DFT results

MoMnF5 (C2/c) by r²SCAN => net spin moment 0.29 Bohr magnetons per atom
corundum-type V2O3 (R-3c) by HSE03 => net spin moment 0.80 Bohr magnetons per atom